Q: What does HSE06+D3(BJ) give for SSnTe in P63mc (uniaxial strain ∥ [1-100]: +2%)?
A: The DOS near EF (about ±0.2 eV) is 0.098 states/eV per atom, the energy relative to the unstrained structure is 2.146 meV per atom and the uniaxial tensile stress (negative in compression) is 1.422 GPa.

Q: What does rMS-RPBEl give for Ba2SrZn in P4/mmm?
A: The DOS near EF (about ±0.2 eV) is 1.184 states/eV per atom and the average electron speed at the Fermi level is 2.952 10⁵ m/s.

Task: estimate the LAK result for HgTe2Zr in R-3m.
Answer: DOS near EF (about ±0.2 eV) 0.152 states/eV per atom and average electron speed at the Fermi level 3.780 10⁵ m/s

Task: estimate the DFT-PBEsol result for AlC2MgTi4 in P-6m2 (constrained to the MgV4AlC2 lattice).
Answer: DOS near EF (about ±0.2 eV) 0.635 states/eV per atom

Task: estimate the AM05 result for PtY in Cmcm.
Answer: DOS near EF (about ±0.2 eV) 0.699 states/eV per atom and average electron speed at the Fermi level 4.643 10⁵ m/s

Q: What does r²SCAN+SOC give for AsO2Y2 in I4/mmm?
A: The DOS near EF (about ±0.2 eV) is 0.151 states/eV per atom.

Q: What does DFT (LDA) give for AgPd2V in P4/mmm?
A: The DOS near EF (about ±0.2 eV) is 0.904 states/eV per atom and the average electron speed at the Fermi level is 3.565 10⁵ m/s.

Task: estimate the DFT-r2SCAN result for Hf2ZrRh in P4/mmm (+0.8% uniaxial strain along [110]).
Answer: DOS near EF (about ±0.2 eV) 0.872 states/eV per atom, average electron speed at the Fermi level 3.621 10⁵ m/s, energy relative to the unstrained structure 0.489 meV per atom and uniaxial tensile stress (negative in compression) 0.977 GPa

Task: estimate the MN15-L result for HfN2Zr in Pmmn.
Answer: DOS near EF (about ±0.2 eV) 0.292 states/eV per atom

Task: estimate the vdW-DF3-opt1 result for LaS2Sc in R3m.
Answer: DOS near EF (about ±0.2 eV) 0.377 states/eV per atom

Q: What does DFT (LDA) give for SeTi2 in P63/mmc?
A: The DOS near EF (about ±0.2 eV) is 0.607 states/eV per atom.

Task: estimate the DFT-r2SCAN result for LaMg2Zn3 in P6/mmm.
Answer: DOS near EF (about ±0.2 eV) 0.409 states/eV per atom, free-carrier plasma energy averaged over all directions 4.315 eV, Drude plasma frequency for light polarized in the basal plane 4.044 eV, free-carrier plasma energy in the c direction 4.812 eV, direction-averaged ρλ 16.45 10⁻¹⁶ Ω m² and basal-plane resistivity scaling figure of merit (ρ0λ) 18.96 10⁻¹⁶ Ω m²